At the r2SCAN with half a core hole level, an O atom (of a hydroxyl; neighbours In at 2.14 Å (which has 6 O), In at 2.25 Å (6 O), In at 2.30 Å (6 O); H at 0.989 Å; 0.99 Å from the defect) at interstitial H (charge +1; as a hydroxyl; nearest metals In at 2.4 Å, In at 2.6 Å, In at 2.7 Å, In at 2.8 Å and In at 3.1 Å) in amorphous In-Ga-Zn-O (In:Ga:Zn = 10:1:1) (remark: such values missed their lab check; a learned potential made the glass) shows an O K-edge XAS onset shift vs. the same atom in the defect-free structure of 2.39 eV and a centre-of-gravity shift of the O K-edge absorption spectrum with respect to the same atom in the defect-free cell of 1.77 eV.